Computed values

DFT-PBEsol predicts that Ho₂MgTiO₆ in P2₁/m (remark: 4f moments left out) has a net magnetic moment of 0.00 μB per atom.
DFT-r2SCAN gives SmRh in Pm-3m (remark: 4f moments left out) a net magnetic moment of 0.00 μB per atom.
DFT-r2SCAN gives Li2PdGe in F-43m a net magnetic moment of 0.00 μB per atom.
DFT-r2SCAN gives YNiN in P4₂/mmc a net magnetic moment of 0.00 μB per atom.
DFT-r2SCAN gives NASICON Na₄Zr₂Si₃O₁₂ a net magnetic moment of 0.00 μB per atom.
rev-vdW-DF2 gives PbBr2 in P-3m1 a net magnetic moment of 0.00 μB per atom.
DFT-r2SCAN predicts that TiAuAl in P6̄m2 has a net magnetic moment of 0.00 μB per atom.
r2SCAN+rVV10 gives PdAsP in Cc a net magnetic moment of 0.00 μB per atom.
DFT-PBEsol gives Hf₂NiP in Amm2 a net magnetic moment of 0.00 μB per atom.
r2SCAN+rVV10 predicts that BaI2 in P-3m1 has a net magnetic moment of 0.00 μB per atom.
DFT-PBEsol gives CaIrB₂ in Pnma a net magnetic moment of 0.00 μB per atom.
DFT-r2SCAN predicts that CaHf₂S₄ in C2/m has a net magnetic moment of 0.00 μB per atom.
r2SCAN+rVV10 predicts that Li₆Zn₅Si₂ in R3m has a net magnetic moment of 0.00 μB per atom.
r2SCAN+D4 gives NbS2Br2 in P-1 a net magnetic moment of 0.00 μB per atom.
DFT-r2SCAN gives PbTeO₃ in R3m a net magnetic moment of 0.00 μB per atom.
DFT-r2SCAN gives BaSr3Pb3Si in Imm2 a net magnetic moment of 0.00 μB per atom.